First-principles data

Crystal, Symmetry, Case, Method, Remark, Result
Rb2K2AgF5, #12, -, PET-MAD-S 1.6+D3(BJ) (machine-learned potential), -, atomic volume 19 A^3/atom
K2Na2SeTe, P4mm, -, r2SCAN meta-GGA, -, atomic volume 32 A^3/atom
Ti2N2S, #164, constrained to the Hf2N2S lattice, r2SCAN meta-GGA, -, electronic density of states near the Fermi level (within about 0.2 eV) 0.058 states/eV per atom
InMo2C, #187, -, HSE06 hybrid DFT, -, electronic density of states near the Fermi level (within about 0.2 eV) 0.407 states/eV per atom; mean Fermi speed 5.055 10⁵ m/s
MoPAs, #12, -, PET-MAD-S 1.6 (machine-learned potential), -, formation energy -0.4 eV/atom
AlIn3As2P2, #156, -, DFT (PBEsol), -, theoretical VBM–CBM gap 0.5 eV
TiB, Pnma, -, r2SCAN meta-GGA, -, bulk elastic modulus 215 GPa
Mg2CdZn3Te6, P3m1, -, DFT (PBEsol), without LO-TO splitting, top zone-centre optical mode 287 1/cm